Crystal	Symmetry	Case	experiment	Method	Result
cubic Ba6ZrS8	Fm-3m	-	-	r2SCAN+rVV10	density ρ 3.97 g/cc; energy above the convex hull of competing phases 46 meV atom⁻¹; atomization energy per atom 5.24 eV atom⁻¹
orthorhombic YSe3	Cmcm	-	-	r2SCAN+D4	density ρ 5.83 g/cc; energy above the convex hull of competing phases 21 meV atom⁻¹; electronic density of states at the Fermi level N(EF) 0.18 per eV per atom
trigonal Pd2InSe3	P-3m1	-	-	DFT (r2SCAN)	density ρ 7.38 g/cc; energy above the convex hull of competing phases 54 meV atom⁻¹; atomization energy per atom 3.49 eV atom⁻¹; electronic density of states at the Fermi level N(EF) 0.39 per eV per atom
orthorhombic ScAsS	Pnma	-	-	DFT (r2SCAN)	density ρ 4.62 g/cc; energy above the convex hull of competing phases 55 meV atom⁻¹; atomization energy per atom 4.80 eV atom⁻¹; electronic density of states at the Fermi level N(EF) 0.01 per eV per atom
Sr7CaMn4Ge8O4S24	Cm	-	-	DFT (r2SCAN)	density ρ 3.38 g/cc; energy above the convex hull of competing phases 1 meV atom⁻¹; atomization energy per atom 4.39 eV atom⁻¹
tetragonal Zr2B	P42/mnm	-	-	DFT (r2SCAN)	density ρ 5.64 g/cc; atomization energy per atom 6.16 eV atom⁻¹; electronic density of states at the Fermi level N(EF) 0.922 per eV per atom
tetragonal Mg5Hf3	P4/mmm	-	-	r2SCAN+rVV10	density ρ 6.14 g/cc; energy above the convex hull of competing phases 28 meV atom⁻¹; atomization energy per atom 3.61 eV atom⁻¹; electronic density of states at the Fermi level N(EF) 0.64 per eV per atom
tetragonal ZrTiAs	I4/mmm	-	-	r2SCAN+rVV10	density ρ 6.75 g/cc; energy above the convex hull of competing phases -88 meV atom⁻¹; atomization energy per atom 5.78 eV atom⁻¹; electronic density of states at the Fermi level N(EF) 0.46 per eV per atom
tetragonal LaMg6Ge2	P4/mmm	-	-	DFT (r2SCAN)	density ρ 3.54 g/cc; energy above the convex hull of competing phases 32 meV atom⁻¹; atomization energy per atom 2.78 eV atom⁻¹; electronic density of states at the Fermi level N(EF) 0.28 per eV per atom
orthorhombic Gd2Te5	Cmcm	-	-	DFT (r2SCAN)	density ρ 7.38 g/cc; energy above the convex hull of competing phases 9 meV atom⁻¹; atomization energy per atom 3.97 eV atom⁻¹; electronic density of states at the Fermi level N(EF) 0.17 per eV per atom
hexagonal Ta5Si3	P-62m	NM calculation	Ta5Si3 (I4/mcm): density = 13.06 g/cm³ (X-ray)	DFT (r2SCAN)	density ρ 12.89 g/cc; atomization energy per atom 7.27 eV atom⁻¹; electronic density of states at the Fermi level N(EF) 0.58 per eV per atom
FeZrCl6	P-31c	-	-	r2SCAN+rVV10	density ρ 3.05 g/cc; energy above the convex hull of competing phases -10 meV atom⁻¹; atomization energy per atom 4.12 eV atom⁻¹
cubic Ba2AuBi	Fm-3m	-	-	DFT (r2SCAN)	density ρ 7.76 g/cc; energy above the convex hull of competing phases 26 meV atom⁻¹; atomization energy per atom 3.48 eV atom⁻¹
Sr4V4O11	Pm	-	-	DFT (r2SCAN)	density ρ 5.18 g/cc; energy above the convex hull of competing phases 22 meV atom⁻¹; atomization energy per atom 5.95 eV atom⁻¹
tetragonal ordered Hg0.2Cd0.8Te	I-4	-	-	DFT (r2SCAN)	density ρ 6.07 g/cc; energy above the convex hull of competing phases 3 meV atom⁻¹; atomization energy per atom 2.10 eV atom⁻¹
tetragonal CuHg2AlSe4	I-4	-	-	r2SCAN+rVV10	density ρ 6.75 g/cc; energy above the convex hull of competing phases 7 meV atom⁻¹; atomization energy per atom 3.00 eV atom⁻¹
monoclinic KTlS	P21/m	-	-	r2SCAN+rVV10	density ρ 4.97 g/cc; energy above the convex hull of competing phases -28 meV atom⁻¹; atomization energy per atom 3.00 eV atom⁻¹
rhombohedral LaBiO3	R3c	-	-	r2SCAN+rVV10	density ρ 7.93 g/cc; energy above the convex hull of competing phases 76 meV atom⁻¹; atomization energy per atom 5.57 eV atom⁻¹
tetragonal ZrRh2Cu	P4/mmm	-	-	r2SCAN+rVV10	density ρ 10.23 g/cc; energy above the convex hull of competing phases -32 meV atom⁻¹; atomization energy per atom 6.06 eV atom⁻¹; electronic density of states at the Fermi level N(EF) 0.72 per eV per atom
cubic Ba8Y3BiSb4O24	Pm-3m	-	-	r2SCAN+rVV10	density ρ 6.73 g/cc; energy above the convex hull of competing phases 3 meV atom⁻¹; atomization energy per atom 5.65 eV atom⁻¹
monoclinic La2BiO5	P21/c	-	-	DFT (r2SCAN)	density ρ 7.31 g/cc; energy above the convex hull of competing phases 82 meV atom⁻¹; atomization energy per atom 5.77 eV atom⁻¹; electronic density of states at the Fermi level N(EF) 0.06 per eV per atom
orthorhombic Ta4GaC2	Cmcm	-	-	DFT (r2SCAN)	density ρ 14.16 g/cc; energy above the convex hull of competing phases 63 meV atom⁻¹; atomization energy per atom 7.69 eV atom⁻¹; electronic density of states at the Fermi level N(EF) 0.37 per eV per atom
triclinic OsNb8Mo3O32	P1	-	-	DFT (r2SCAN)	density ρ 4.66 g/cc; energy above the convex hull of competing phases 36 meV atom⁻¹; atomization energy per atom 6.27 eV atom⁻¹
tetragonal ordered Hf0.125Zr0.875MoO4	I-42m	-	-	r2SCAN+U	density ρ 6.90 g/cc; energy above the convex hull of competing phases 47 meV atom⁻¹